Ni$_{4}$GeSb (Cmcm, No. 63)
functional: DFT-r2SCAN
closest Ni–Ge contact distance: 2.36 Å
distance between nearest nickel atoms: 2.44 Å
closest Ni–Sb contact distance: 2.56 Å

ZnFe$_{3}$Nb$_{2}$ (P6$_{3}$/mmc, No. 194)
functional: DFT-r2SCAN
distance between nearest iron atoms: 2.37 Å
closest Fe–Zn contact distance: 2.48 Å
closest Nb–Zn contact distance: 2.85 Å

Zn$_{3}$CaSi (Imma, No. 74)
functional: DFT-r2SCAN
distance between nearest zinc atoms: 2.42 Å
closest Zn–Si contact distance: 2.44 Å
closest Ca–Si contact distance: 3.08 Å

C$_{12}$H$_{13}$ClN$_{2}$O$_{4}$ (P2$_{1}$, No. 4)
functional: r²SCAN+rVV10
closest C–Cl contact distance: 1.75 Å

Ba2SrIn (P4mm)
functional: DFT-r2SCAN
closest Sr–In contact distance: 3.49 Å
closest Ba–In contact distance: 3.68 Å
distance between nearest barium atoms: 4.17 Å

AlLi$_{2}$NaH$_{6}$ (R3, No. 146)
functional: DFT-r2SCAN
closest Al–H contact distance: 1.75 Å
closest Li–H contact distance: 1.87 Å
closest Na–H contact distance: 2.11 Å

TaCo2Au (P4/mmm)
functional: DFT-r2SCAN
closest Co–Au contact distance: 2.64 Å
closest Ta–Co contact distance: 2.64 Å

Zn$_{3}$Au$_{4}$Nb (P4/mmm, No. 123)
functional: DFT-r2SCAN
closest Au–Zn contact distance: 2.73 Å
closest Nb–Au contact distance: 2.89 Å

brackebuschite (Pb$_{2}$MnV$_{2}$O$_{9}$H)
functional: r²SCAN+U
closest O–H contact distance: 1.00 Å
closest V–O contact distance: 1.66 Å
closest Mn–O contact distance: 1.91 Å
closest Pb–O contact distance: 2.47 Å

Pu$_{2}$BaCl$_{8}$ (Cm, No. 8)
functional: r²SCAN+U
closest Pu–Cl contact distance: 2.83 Å
closest Ba–Cl contact distance: 3.17 Å

Fe$_{3}$SbP$_{6}$O$_{24}$ (R3, No. 146)
functional: r²SCAN+U
closest P–O contact distance: 1.51 Å
closest Sb–O contact distance: 1.95 Å
closest Fe–O contact distance: 1.96 Å

GaIn$_{6}$Mg$_{10}$ (P$\bar{3}$1m, No. 162)
functional: DFT-r2SCAN
closest Mg–Ga contact distance: 2.82 Å
closest Mg–In contact distance: 2.96 Å
distance between nearest magnesium atoms: 3.00 Å